When a surface Ir atom (bonded to 9 Ir, and to Br of the adsorbate; 1.2 Å below the adsorbate-free surface's top heavy atom) beside adsorbed atomic Br on Ir(111) with a quarter monolayer of O adsorbed at fcc hollows in a (2×2) pattern (adsorbate coverage of 0.98 per nm²) is calculated with r2SCAN ΔSCF on r2SCAN+rVV10 geometries, the Ir 4f7/2 binding energy (referenced to the Fermi level, calibrated to one measured line) is 60.50 eV, the E$_{B}$(Ir 4f7/2) − E$_{B}$(substrate Ir 4f7/2) is -0.31 eV, the Ir 4f7/2 BE shift from the substrate line (initial-state part only) is -0.36 eV and the final-state (screening) contribution to the Ir 4f7/2 binding energy shift from the substrate line is 0.05 eV.